{"formula": "hafnium nitride", "sg": "Fm-3m, No. 225", "case": "Pt dissolved, rich limits set by the pure elements or spontaneous vacancies, ignoring other compounds", "xc": "PBEsol on r²SCAN geometries", "remark": "the same calculation in r2SCAN missed its lab check", "Hf-rich equilibrium activation enthalpy of diffusion via V_Hf, with its most stable site as the zero of energy [eV]": 6.79, "activation energy for N-vacancy-mediated diffusion at equilibrium under Hf-rich conditions, referenced to the most stable site [eV]": 3.42, "activation energy for Hf-vacancy-mediated diffusion at equilibrium under N-rich conditions, referenced to the most stable site [eV]": 2.96, "N-rich equilibrium activation enthalpy of diffusion via V_N, with its most stable site as the zero of energy [eV]": 7.17}